Calculated properties

Calculations on Al on Si's site in a stack of amorphous SiO2 between Ru(0001) electrodes with 1.1 more O per nm² (2.6 Å from the electrode's outer plane at interface 1, at a site bonded to 4 O, 10.5×10¹³ per cm²) with HSE06 hybrid DFT (remark: one site in one model; run without spin; a hybrid's energy for a metal is a doubtful reference; not checked against measurements) yield a formation energy at the electrode's Fermi level (against fcc Al and Si) of -0.43 eV.